At the r2SCAN+rVV10 level, a neutral nitrogen vacancy (site 5 of 5) in Zr5V2C2N5 (P1, No. 1) (28-atom supercell) (remark: doubtful: the cells may differ in a second way, such as a distortion that only some of them made, so their differences needn't come from the stated change) shows a N(E) within ~0.4 eV of EF of 0.367 states/eV per atom.

At the DFT-r2SCAN level, a neutral Mg vacancy in CaMgIn (Pnma) (24-atom cell) shows a N(E) within ~0.4 eV of EF of 0.590 states/eV per atom.

At the SOGGA11 level, Cr2Ir9Ni (P4/mmm) shows a N(E) within ~0.4 eV of EF of 0.998 states/eV per atom, an electron spin polarization in an energy window around EF of 10.36 % and a maximum spin magnetic moment on a single atom of 0.894 Bohr magnetons.

At the DFT-HSE06 level, Pd6S (P-31c) shows a N(E) within ~0.4 eV of EF of 0.384 states/eV per atom.

At the OFR2 level, neutral aluminum on the tin site in Pt9AlSn2 (P4/mmm, No. 123) (24-atom supercell) shows a N(E) within ~0.4 eV of EF of 0.486 states/eV per atom.

According to HSE12s, Ga substituting for Ge in hexagonal MnCoGe (P63/mmc) (1 in 12) (remark: doubtful: the cells may be in different spin or electronic states, so their differences needn't come from the stated change) has a N(E) within ~0.4 eV of EF of 0.288 states/eV per atom, an electron spin polarization in an energy window around EF of -10.12 %, a M_tot per cell of 61.78 Bohr magnetons and a maximum spin magnetic moment on a single atom of 4.085 Bohr magnetons.

At the DFT-HSE06 level, an antimony-on-chromium substitution (site 2 of 2) in Cr2MoVO6 (R3, No. 146) (1 of 8 replaced) (remark: doubtful: it relaxed to a cell whose proportions differ from the given one's by over 8%) shows a N(E) within ~0.4 eV of EF of 0.000 states/eV per atom, a M_tot per cell of 1 Bohr magnetons and a maximum spin magnetic moment on a single atom of 2.531 Bohr magnetons.

At the DFT-PBEsol level, a ruthenium-on-iridium substitution in TiIrCoAl (F-43m, No. 216) (1 of 8 replaced) shows a N(E) within ~0.4 eV of EF of 0.484 states/eV per atom, an electron spin polarization in an energy window around EF of 44.62 %, a M_tot per cell of 6.976 Bohr magnetons and a maximum spin magnetic moment on a single atom of 0.884 Bohr magnetons.

According to DFT-HSE06, a strontium-on-calcium substitution in Ca2RhAgN (P4/mmm, No. 123) (1 of 12 replaced) has a N(E) within ~0.4 eV of EF of 0.314 states/eV per atom.

According to optB88-vdW, a cadmium-on-tin substitution in ZrIrSn (P-62c, No. 190) (1 of 12 replaced) has a N(E) within ~0.4 eV of EF of 0.425 states/eV per atom.

According to DFT (LDA), a chromium-on-ruthenium substitution in Ru2B3 (P63/mmc, No. 194) (1 of 16 replaced) has a N(E) within ~0.4 eV of EF of 0.230 states/eV per atom.

According to optB88-vdW, neutral indium on the rhodium site in Rh2NiInB (P4/mmm, No. 123) (30-atom supercell) has a N(E) within ~0.4 eV of EF of 0.438 states/eV per atom.